First-principles data

We ran r2SCAN on RuAl2 [I4/mmm] and found that its V/N is 13.7 Å3/atom.
We ran PBEsol on trigonal GeSi2 [P-3m1, no. 164] (uniaxial strain ∥ [1-100]: +1.2%) and found that its V/N is 21.0 Å3/atom.
We ran PBEsol on monoclinic Cr2VAs2I2 [C2/m, no. 12] and found that its V/N is 22.4 Å3/atom.
When ZrTi2N2O [I4mm] (+1% biaxial strain in the (100) plane) is calculated with r2SCAN, the V/N is 10.7 Å3/atom.
We ran SevenNet-0 (machine-learned potential) on YLuO3 [R-3c] and found that its V/N is 14.1 Å3/atom.
When rhombohedral copper indium aluminum oxide (Cu2InAlO4) [R-3m, no. 166] (uniaxial strain ∥ [0001]: +1%) is calculated with PBEsol, the V/N is 11.7 Å3/atom.
When HfSnS2Se2 [P3m1] (+3% biaxial strain in the (0001) plane) is calculated with r²SCAN+rVV10, the V/N is 25.2 Å3/atom.
We ran PBE+U on orthorhombic Li2MnSeO6 [Pnn2, no. 34] and found that its V/N is 9.6 Å3/atom.
We ran PBEsol+U on chalcopyrite ZnSiAs2 [I-42d, no. 122] (-1% isotropic strain within the (100) plane) and found that its V/N is 20.9 Å3/atom.
When rhombohedral indium gallium aluminum antimonide (In3Ga3AlSb7) [R3m, no. 160] (uniaxial strain ∥ [0001]: -1%) is calculated with LAK, the V/N is 33.5 Å3/atom.
When monoclinic gallium tin oxide (Ga4SnO8) [C2/m, no. 12] is calculated with GFN1-xTB (tight binding), the V/N is 11.5 Å3/atom.
When hexagonal zirconium titanium nitride (ZrTiN2) [P-6m2, no. 187] is calculated with LDA, the V/N is 10.3 Å3/atom.